Calculated properties

* amorphous InGaZnO4 with a low mass density of 5.24 g cm⁻³, Ga atom (neighbours O at 1.81, 1.82, 1.84 and 1.86 Å; nearest metal In at 3.10 Å), defect-free, quenched sample 8: LAK ΔSCF on r²SCAN geometries (remark: not checked against measurements; a learned potential made the glass) Ga 2p core-level shift (CLS) from the mean Ga binding energy in the pristine film -0.14 eV